First-principles data

r2SCAN+rVV10 run on short-circuited Ir/o-Hf0.5Zr0.5O2/Ir heterostructure (polar Pca2_1 phase, all layers (111)-oriented), 6 cation planes thick, ordered alloy, fcc Ir strained to fit the film, abrupt single-domain model, polarization counted from cubic fluorite, with 1/2 O added and 1/2 H added for each outermost cation at its top interface, polarized away from the top interface (remark: not checked against measurements; includes any change in the interface's reconstruction) finished: interface hydroxylation energy per OH relative to the stoichiometric interface, from O2 and H2 at 0 K, uncorrected = -2.32 eV per OH added